- zinc-blende boron monophosphide [F-43m, #216], interstitial Co atom (Co(i)), charge state +1, 2 unpaired electrons: GGA-PBEsol (remark: from a small supercell, whose images affect the defect strongly) interatomic separation r(Co-B) for the 4 B atoms closest to Co 2.04 angstrom, k_stretch(Co–B) for the 4 nearest B atoms 5.9 eV/Å², interatomic separation r(Co-P) for the 6 P atoms closest to Co 2.33 angstrom, k_stretch(Co–P) for the 6 nearest P atoms 4.2 eV/Å²
- an intermediate of the gas-phase ligand exchange Pt(acac)2 + SiH(CH3)3 → PtH(acac) + Si(CH3)3(OC(CH3)(CHC(CH3)(O))), singlet, whose only reacting bonds are the old Pt-O and the new Pt-H; acac: acetylacetonate: PBE0-D3(BJ)//ωB97X-D3(BJ) (remark: not checked against measurements) H(298 K) − ΣH(free reactants, 298 K) -50.8 kJ/mol